Formula  Space group  System  lab value  Functional  Remark  Result
monoclinic Pt-Zn-Ag compound PtZn4Ag4  Cm, No. 8  -  -  HSE  -  theoretical energy gap 0.0 eV
MnPt2Al4  R-3m  neutral Mn-on-Al antisite (11-fold site), 28-atom cell, from the pure elements  -  GGA-PBEsol  -  formation energy 1.5 eV
trigonal Ir-Rh-Co compound Ir2RhCo3 (11-20)  P3m1, No. 156  film 7.9 angstroms in thickness  -  SOGGA  -  magnetization M 0.9 Bohr magnetons per atom
tetragonal rhodium silver selenide (Rh2AgSe4)  I4_1/amd, No. 141  Cl incorporated on the Se sublattice (ClSe), site fraction 1/16  -  r²SCAN  -  near-Fermi-level density of states (DOS, window half-width ≈ 0.4 eV) 0.449 states/eV per atom
TlCO2H  -  (001) surface slab, ~9 Å thick, outermost O replaced by Se  -  optB88-vdW  -  EA 3.6 eV
magnesium lanthanum iridium germanide (MgLaIrGe2)  -  (100) surface slab, ~12 Å thick, outermost La replaced by Sc  -  GGA-PBEsol  -  work function Φ 3.9 eV
tetragonal BaLaS2F (100)  P4/nmm, No. 129  film 4.2 angstroms in thickness  -  HSEsol  -  E_vac − E_VBM 5.9 eV
tetragonal magnesium yttrium germanide (MgYGe)  I4/mmm, No. 139  (001) surface plane, film 15.1 angstroms in thickness  -  AM05  -  near-Fermi-level density of states (DOS, window half-width ≈ 0.2 eV) 0.290 states/eV per atom
Zn3Sb2  P-1  (100) surface, 4.2 Å film  -  WC  -  E_vac − E_VBM 4.3 eV
In7N2P3As2  Cm  -  -  r²SCAN  -  formation enthalpy -0.2 eV atom⁻¹
tetragonal Ca-Au-In-Al compound Ca2Au3InAl4  P-4m2, No. 115  Ge incorporated on the In sublattice (GeIn), site fraction 1/4  -  PET-OMAD-S (machine-learned potential)  -  energy of substitution -0.2 eV
stannite-type copper zinc tin selenide  -  -  Cu2ZnSnSe4 (kesterite, I-4): band gap 1.05 eV (300 K, direct)  r2SCAN+rVV10  -  theoretical maximum bandgap in the neighbourhood of the Fermi energy 0.207 eV; theoretical E_LUMO − E_HOMO 0.000 eV
Zr-Ga compound Zr5Ga3  -  (101) surface slab, ~7 Å thick  -  HSE  -  work function Φ 3.7 eV
nine-layer rhombohedral barium ruthenium trioxide  -  S incorporated on the O sublattice (SO) (site 2 of 2), site fraction 1/18  -  r2SCAN+D3(BJ)-ATM  doubtful: it includes the strain energy of another functional's geometry  energy of substitution 2.4 eV
Co2Ni3Al5  P4/mmm  -  -  LDA  -  near-Fermi-level density of states (DOS, window half-width ≈ 0.4 eV) 0.514 states/eV per atom
hexagonal nickel indium tin antimonide (Ni6In2SnSb)  P-6m2, No. 187  neutral Ni vacancy (VNi) (next to 3 In, 5 Ni and 3 Sn), 30-site supercell, all Δμ = 0 relative to the elemental phases  -  LDA  doubtful: it includes the strain energy of another functional's geometry  formation energy 0.8 eV